Calculated properties

Tl2Zn(H2P2O7)2·2H2O (P-1) was studied in r²SCAN, where its conduction-band density-of-states effective mass equals 1.6 m₀, its N<sub>c</sub> at 300 K equals 5.1e+19 per cm³, its energy difference between the first and second conduction bands equals 0.00 eV, its m<sub>h</sub>* equals 5.1 m₀, its DOS effective mass m*<sub>DOS</sub> (holes) equals 8.4 m₀ and its effective density of states for holes at T = 300 K equals 6.1e+20 per cm³.